Pt2Ni4Al3Ge3 (space group I4/mmm); HSE; density of states within about 0.4 eV of the Fermi level 0.264 states/eV per atom
PtN2O2 (space group R-3m); SevenNet-l3i5+D3(BJ) (machine-learned potential); volume 15.3 Å³/atom
InGaBAlAs4 (space group Pm); BLYP; formation energy -0.20 eV/atom
tetragonal Al1 Ti3 W2 (space group #123); PET-OMat-S (machine-learned potential); elastic constant C44 42.21 GPa; Poisson's ratio (Hill average) 0.370; longitudinal speed of sound in a polycrystal 4.732 km/s; transverse speed of sound in a polycrystal 2.152 km/s; elastic Debye temperature 285.4 K